CsAgF<sub>3</sub> perovskite, ε_[110] = +0.75%, uniaxial
functional: DFT-PBE
D(E) averaged from about 0.2 eV below to about 0.2 eV above E<sub>F</sub>: 0.219 states/eV per atom
strain energy: 0.010 meV atom⁻¹
uniaxial stress (+ tensile, − compressive): -0.001 GPa

TiVSi<sub>4</sub> in F222, -1% equibiaxial strain in (100)
functional: DFT (LDA)
D(E) averaged from about 0.2 eV below to about 0.2 eV above E<sub>F</sub>: 0.312 states/eV per atom

Ag<sub>2</sub>Cu<sub>3</sub>Se<sub>4</sub> in P-43m, +1.6% biaxial strain in (001), no Poisson relaxation
functional: DFT-PBEsol
remark: doubtful
D(E) averaged from about 0.2 eV below to about 0.2 eV above E<sub>F</sub>: 0.762 states/eV per atom

CuSbTe<sub>2</sub> (copper antimony ditelluride) in R3m
functional: DFT-PBE
D(E) averaged from about 0.2 eV below to about 0.2 eV above E<sub>F</sub>: 0.357 states/eV per atom
mean carrier speed at the Fermi energy: 3.643 10⁵ m/s

CoNiPtSi6 in I4mm, no. 107
functional: DFT-r2SCAN
D(E) averaged from about 0.2 eV below to about 0.2 eV above E<sub>F</sub>: 0.133 states/eV per atom

SnSSe in R3m, fixed WSSe cell
functional: revTPSS
D(E) averaged from about 0.2 eV below to about 0.2 eV above E<sub>F</sub>: 0.565 states/eV per atom
mean carrier speed at the Fermi energy: 7.365 10⁵ m/s

Sn2SbAuTe5 in P3m1
functional: DFT-r2SCAN
D(E) averaged from about 0.2 eV below to about 0.2 eV above E<sub>F</sub>: 0.573 states/eV per atom

WRuO4 in Cmmm, at 8 GPa
functional: DFT-PBEsol
D(E) averaged from about 0.2 eV below to about 0.2 eV above E<sub>F</sub>: 0.447 states/eV per atom

Hf<sub>2</sub>TaNbC<sub>4</sub> in C2/m, +3% biaxial strain in (001), no Poisson relaxation
functional: DFT-r2SCAN
D(E) averaged from about 0.2 eV below to about 0.2 eV above E<sub>F</sub>: 0.305 states/eV per atom
strain energy: 43.80 meV atom⁻¹
mean in-plane normal stress in the tension-positive convention: 18.62 GPa

CuSn<sub>2</sub>ZnO<sub>4</sub> in Imm2, at p = 3 GPa
functional: DFT (LDA)
D(E) averaged from about 0.2 eV below to about 0.2 eV above E<sub>F</sub>: 0.334 states/eV per atom
largest atomic spin magnetic moment: 0.000 μ_B

CuGeSb<sub>2</sub>Se<sub>5</sub> in P3m1
functional: PBE+SOC
D(E) averaged from about 0.2 eV below to about 0.2 eV above E<sub>F</sub>: 0.448 states/eV per atom

HfNbC2 in P-6m2
functional: DFT-PBE
D(E) averaged from about 0.2 eV below to about 0.2 eV above E<sub>F</sub>: 0.690 states/eV per atom
mean carrier speed at the Fermi energy: 2.991 10⁵ m/s